First-principles data

ScIn3S6 [R32], R32 order with 38% unlike pairs
functional: DFT (PBEsol)
energy relative to the R3 order: -0.342 meV/atom